Simulation summary

r2SCAN meta-GGA run on Nb5Ge (Cmmm), species: Se finished: energy given off on taking up solid Se = 1.86 eV per Se atom, first-step mass gain due to Se uptake = 22.1 %